Computed values

[r2SCAN] AgCu (#166), -0.75% uniaxial deformation along [0001]: unit-cell edge length a = 2.784 Å, cell parameter along the c axis = 13.00 Å, crystallographic density Dx = 9.790 g/cm^3, mean NN distance = 2.697 Å, shortest Ag–X distance (X in the first shell) = 2.697 Å, longest Ag bond length in the first coordination shell = 2.784 Å; vs observed: unstrained AgCu (amorphous): density 9.75 g/cm³ (metallic glass)
[LDA] PbGe₂Si₅ (#25): V/N = 22.3 A^3/atom
[SevenNet-l3i5 (machine-learned potential)] Ba₂InO₄ (#139): ΔEf = -2.04 eV atom⁻¹
[r2SCAN] K3SeO4F (P-43m) (remark: doubtful: two programs disagree under PBEsol): ΔEf = -1.86 eV atom⁻¹
[PBEsol] RhNiCu₃Al₅ (#99), +1% (100) biaxial strain (remark: doubtful): total energy per atom referenced to zero strain = 1.220 meV per atom
[r2SCAN] ordered Zn₂.₅Cd₀.₅BPO₇ (#1): longest O bond length in the first coordination shell = 1.556 Å
[HSE06] SrPdAgAsSb (#129), lattice parameters set to SrPdCuAsSb values: electronic density of states near the Fermi level (within about 0.2 eV) = 0.293 states/eV per atom
[PET-OMAD-S (machine-learned potential)] ScAuGa (Imm2) (remark: without LO-TO splitting): highest phonon wavenumber at q = 0 (without LO–TO splitting) = 252 1/cm